DFT results

AlI3* + RhCl3* → AlClI3* + RhCl2* step on the (110) surface of RhAl with mixed Al/Rh termination
functional: rev-vdW-DF2
remark: close to its periodic image, so may depend on the cell's size; further bonds break past the saddle
Rh-Cl distance in the transition state (breaking bond): 2.89 Å
Al-Cl distance in the transition state (forming bond): 3.21 Å
magnitude of the transition state's imaginary frequency (rigid slab): 13 cm-1
net Bader charge on the adsorbate in the transition state: -1.68 e
zero-point correction to the forward barrier: 0.00 eV

*RhCl(CO)2 → *Rh(CO)2 + *Cl on Rh(111) predosed with hydrogen to 6.0 atoms nm⁻², slab cell with a surface area of 1.01 nm²
functional: rev-vdW-DF2
Rh-Cl distance in the transition state (breaking bond): 2.64 Å
magnitude of the transition state's imaginary frequency (rigid slab): 58 cm-1
net Bader charge on the adsorbate in the transition state: -0.67 e
zero-point correction to the forward barrier: -0.02 eV